First-principles data

- zinc-blende GaAs in F-43m, Au on Ga's site, charge -2: PBEsol (remark: from a small supercell, whose images affect the defect strongly) isotropic on-site force constant of Au 6.8 eV/Å²
- alpha-Al2O3, Au_Al defect, charge state +2: HSE06 Au self-force constant along the softest principal axis 55.4 eV/Å², on-site force constant of Au along the intermediate principal axis 60.0 eV/Å², on-site force constant of Au along the stiffest direction 60.0 eV/Å²
- alpha-GaN, Au_Ga defect, charge state +1, 3 unpaired electrons: PBEsol (remark: from a small supercell, whose images affect the defect strongly) Au self-force constant along the softest principal axis 8.9 eV/Å², on-site force constant of Au along the intermediate principal axis 8.9 eV/Å², on-site force constant of Au along the stiffest direction 9.8 eV/Å²
- cubic diamond (C), Au_C defect, charge state -1, 2 unpaired electrons: HSE06 (remark: rough, as its spin state depends on the k-points) Au self-force constant along the softest principal axis 38.5 eV/Å², on-site force constant of Au along the intermediate principal axis 38.5 eV/Å², on-site force constant of Au along the stiffest direction 49.7 eV/Å²
- 4H-CSi, Au_Si defect, 4H phase, Si h-site, charge q = 0, 3 unpaired spins: HSE06 (remark: from a small supercell, whose images affect the defect strongly) Au self-force constant along the softest principal axis 12.9 eV/Å², on-site force constant of Au along the intermediate principal axis 13.4 eV/Å², on-site force constant of Au along the stiffest direction 13.4 eV/Å²
- cubic MgO in Fm-3m, No. 225, Au_Mg defect, charge state -1: HSE06 isotropic on-site force constant of Au 6.7 eV/Å²
- cubic InP in F-43m, No. 216, Au_In defect, charge q = 0, 2S = 2: HSE06 (remark: from a small supercell, whose images affect the defect strongly) Au self-force constant along the softest principal axis 4.0 eV/Å², on-site force constant of Au along the intermediate principal axis 4.0 eV/Å², on-site force constant of Au along the stiffest direction 6.5 eV/Å²
- beta-N4Si3 in P63/m, No. 176, Au_Si defect, charge state -3, Au relaxed off-center: PBEsol Au self-force constant along the softest principal axis 6.3 eV/Å², on-site force constant of Au along the intermediate principal axis 15.1 eV/Å², on-site force constant of Au along the stiffest direction 30.9 eV/Å²